When Al2SbAs (P4/mmm) (+2.4% uniaxial strain along [110]) is calculated with r²SCAN+SOC (remark: doubtful), the energy difference ΔE with respect to the unstrained lattice is 3.959 meV atom⁻¹.
When rhombohedral AuInTe₂ (#160) is calculated with r²SCAN, the crystal density is 6.908 g/cc, the mean NN distance is 2.750 angstrom, the unit-cell parameter a is 4.589 angstrom, the unit-cell edge length c is 22.42 angstrom and the average Au-site bond length (4 nearest neighbors) is 2.817 angstrom.
When orthorhombic Al₂LaY (#38) is calculated with LAK, the average DOS within approximately ±0.2 eV of the Fermi level is 0.665 states/eV per atom and the mean Fermi velocity ⟨v_F⟩ is 2.618 10⁵ m/s.
When triclinic CaHN₂Sr (#2) is calculated with r²SCAN, the crystal density is 3.210 g/cc, the mean NN distance is 1.934 angstrom, the unit-cell parameter a is 4.143 angstrom, the unit cell dimension b is 6.367 angstrom, the unit-cell edge length c is 6.579 angstrom and the average distance d_avg from Sr to the 7 nearest atoms is 2.582 angstrom.
We ran optPBE-vdW on monoclinic HfNbSe₈Zr₂ (#12) and found that its mean atomic volume is 25.5 Å³ per atom.
When tetragonal Bi₂GeS (#122) is calculated with PET-MAD-S 1.6 (machine-learned potential) (remark: without LO-TO splitting), the top zone-centre optical mode is 199 cm^-1.
We ran HSE on cubic C₃Sc₄ (#220) and found that its E_form is -0.65 eV per atom.
When trigonal S₂Te (#164) (-3% biaxial strain in the (0001) plane) is calculated with TPSSh, the computed E_gap is 0.98 eV.
When tetragonal BrCl₄ISTl₂ (#107) is calculated with r²SCAN, the mean atomic volume is 29.0 Å³ per atom.
We ran r²SCAN on BaAl2Se2Te2 (Cccm) (+2% uniaxial strain along [100]) and found that its energy difference ΔE with respect to the unstrained lattice is 2.612 meV atom⁻¹ and its σ (uniaxial, tension positive) is 1.278 GPa.
We ran HSE06+BSE on rhombohedral LiNbO₆Sc₂ (#146) and found that its lowest direct exciton binding energy is 1.134 eV, its E_opt (first bright exciton) is 4.606 eV and its BSE refractive index at 589 nm is 2.215.
When orthorhombic Cd₅S₃SeTe (#44) is calculated with GGA-PBEsol, the Hill shear modulus is 15.91 GPa, the aggregate Young's modulus Y (VRH) is 43.51 GPa, the Poisson's ratio ν_H in the Hill approximation is 0.367, the longitudinal sound speed in the polycrystalline material is 3.781 km s⁻¹ and the shear sound speed (polycrystalline) is 1.733 km s⁻¹.